First-principles data

compound	space group	system	functional	result
LaPd2Au	Pmma, No. 51	-	SOGGA	computed energy band gap 0.0 eV
InSbTe2(11-20) surface	R3m, No. 160	8.6 Å thick film	sX-LDA	computed minimum direct band gap 0.610 eV